Computed values

Mg4PtAu3Sb4 (#215) was studied in DFT (LDA), where its mixing enthalpy with respect to F-43m MgPtSb and F-43m MgAuSb equals -26.96 meV atom⁻¹.